Simulation summary

When the gas-phase ion-pair formation e⁻ + GeH2(NMe2) → GeH(NMe2)⁺ + H⁻ + e⁻ is calculated with B2GP-PLYP-D3(BJ)//ωB97X-D3(BJ) (remark: not checked against measurements), the thermodynamic energy threshold E_thr at 0 K is 9.34 eV.

We ran B2GP-PLYP-D3(BJ)//ωB97X-D3(BJ) on the gas-phase ion-pair formation e⁻ + TiCl4(NMe3) → TiCl3(NMe3)⁺ + Cl⁻ + e⁻ (remark: not checked against measurements) and found that its thermodynamic energy threshold E_thr at 0 K is 6.45 eV.

We ran r2SCAN-D4//ωB97X-D3(BJ) on the gas-phase DEA reaction TiF4(CO) + e⁻ → TiF3(CO) + F⁻ (remark: not checked against measurements) and found that its thermodynamic energy threshold E_thr at 0 K is 2.36 eV.

When the gas-phase ion-pair formation e⁻ + MeCp → C6H6⁺ (SMILES CC1=CC=C[C]1) + H⁻ + e⁻ (parent molecule: methylcyclopentadienyl radical) is calculated with r2SCAN-D4//ωB97X-D3(BJ) (remark: not checked against measurements; a ground state's spin is unsure), the thermodynamic energy threshold E_thr at 0 K is 11.98 eV.

When the gas-phase dissociative electron attachment e⁻ + SiMe2(SMe) → SiMe2 + SMe⁻ is calculated with B2GP-PLYP-D3(BJ)//ωB97X-D3(BJ) (remark: not checked against measurements), the thermodynamic energy threshold E_thr at 0 K is 1.01 eV.

We ran PBE0-D3(BJ)//ωB97X-D3(BJ) on the gas-phase dissociative electron attachment e⁻ + GaMe2(OMe) → GaMe(OMe) + CH3⁻ (remark: not checked against measurements) and found that its thermodynamic energy threshold E_thr at 0 K is 3.15 eV.

When the gas-phase dissociative electron attachment e⁻ + SiMeF → SiF + CH3⁻ is calculated with PBE0-D3(BJ)//ωB97X-D3(BJ) (remark: not checked against measurements), the thermodynamic energy threshold E_thr at 0 K is 3.20 eV.

When ZrI2⁻ formation by electron attachment to gas-phase ZrI3 with loss of a neutral iodine atom is calculated with CCSD(T)//ωB97X-D3(BJ) (remark: not checked against measurements; includes a large, rough spin-orbit shift; a ground state's spin is unsure), the thermodynamic energy threshold E_thr at 0 K is 1.99 eV.

We ran r2SCAN-D4//ωB97X-D3(BJ) on Cl-atom loss on electron ionization of gaseous SbF2Cl (products: SbF2⁺ + Cl + 2 e⁻) (remark: not checked against measurements) and found that its thermodynamic energy threshold E_thr at 0 K is 12.37 eV.

We ran ωB97M-V//ωB97X-D3(BJ) on the gas-phase dissociative electron attachment e⁻ + WBr → W⁻ + Br (remark: not checked against measurements) and found that its thermodynamic energy threshold E_thr at 0 K is 2.52 eV.

When the gas-phase dissociative electron attachment e⁻ + Mo(EtCp)(CO) → Mo(CO) + EtCp⁻ is calculated with ωB97M-V//ωB97X-D3(BJ) (remark: not checked against measurements), the thermodynamic energy threshold E_thr at 0 K is 2.47 eV.

When the gas-phase dissociative ionization e⁻ + Se(NMe2)(OH) → Se(NMe2)⁺ + OH + 2 e⁻ is calculated with CCSD(T)//ωB97X-D3(BJ) (remark: not checked against measurements), the thermodynamic energy threshold E_thr at 0 K is 10.23 eV.

When the gas-phase ion-pair formation e⁻ + HfH2F2 → HfH2F⁺ + F⁻ + e⁻ is calculated with PBE0-D3(BJ)//ωB97X-D3(BJ) (remark: not checked against measurements), the thermodynamic energy threshold E_thr at 0 K is 11.33 eV.

We ran B2GP-PLYP-D3(BJ)//ωB97X-D3(BJ) on the gas-phase ion-pair formation e⁻ + AlH3(PMe3) → AlH2(PMe3)⁺ + H⁻ + e⁻ (remark: not checked against measurements) and found that its thermodynamic energy threshold E_thr at 0 K is 8.20 eV.

We ran CCSD(T)//ωB97X-D3(BJ) on TeBr⁻ formation by electron attachment to gas-phase TeHBr with loss of a neutral hydrogen atom (remark: not checked against measurements) and found that its thermodynamic energy threshold E_thr at 0 K is 0.20 eV.

When the gas-phase dissociative ionization e⁻ + TiCpF3 → TiF3 + Cp⁺ + 2 e⁻ is calculated with r2SCAN-D4//ωB97X-D3(BJ) (remark: not checked against measurements), the thermodynamic energy threshold E_thr at 0 K is 11.47 eV.